Simulation summary

Compound  Symmetry  Case  Method  Result
NaAlF4 (sodium aluminum tetrafluoride)  Cmcm  -  r²SCAN+rVV10  formation energy per atom -3.66 eV/atom
S3Sc5Si2  Cmmm  -  r2SCAN meta-GGA  net spin moment 0.00 μB per atom
GeSiBr  P63/mmc  temperature: 300, bands: hse06, carriers: electrons, doping: 19  derived from HSE06 and from r²SCAN's bands fitted to HSE06's (with spin-orbit coupling)  calculated band gap including spin-orbit coupling 1.31 eV
IrO4Sn  Cmmm  -  HSE06 hybrid DFT  calculated direct gap Eg^dir 1.12 eV
cubic BAs  F-43m  gap: HSE06, wavelength: 589, thickness: 500  r2SCAN meta-GGA  calculated Kane energy EP of the lowest direct interband transition 12.70 eV
Al4C7Si4  R-3m  -  HSE06 hybrid DFT  calculated direct gap Eg^dir 2.38 eV
ZrGeO4 (zirconium orthogermanate)  I4_1/amd  wavelength: 193, thickness: 1200, diameter: 40, bias: 3, gap: HSE06, bands: semilocal  a photodiode's simulation (drift-diffusion, with HSE06's gap and AMSET on r²SCAN's bands)  photodiode cut-off frequency 2.70 GHz; photodiode quantum efficiency (QE) at 193 nm 1 %; bandwidth-efficiency product 0.01 GHz; photodiode saturation current density 1397.6 A/cm²
AsGaGeO2Y2Zn  R3m  -  r²SCAN+rVV10  G-modulus 53 GPa; Young's modulus 134 GPa
Fe4RuSi5  R-3m  spin-orbit: if heavy  linear response in r²SCAN  r2SCAN electron-phonon coupling constant λ including any spin-orbit correction 0.06
BrCl5Cs2  P2_1/m  -  HSE06 hybrid DFT  calculated band gap 3.75 eV
Bi3Ge3LaS3Se9  R3c  -  r2SCAN meta-GGA  formation energy per atom -0.51 eV/atom
Li2O4TiZn  Pmn2_1  -  r²SCANh  formation energy per atom -2.56 eV/atom
CsK2Ag3P2  R-3m  -  r²SCAN+rVV10  net spin moment 0.00 μB per atom
GaAlSi2As2  P3m1  (11-20) surface  r²SCAN+rVV10  surface energy 1.16 J/m^2
PdS2 (palladium disulfide)  R-3m  -  r²SCAN+rVV10  G-modulus 20 GPa; Young's modulus 53 GPa
Br3Hf2IMg2Te4  P3m1  -  r²SCAN+rVV10  G-modulus 15 GPa; Young's modulus 37 GPa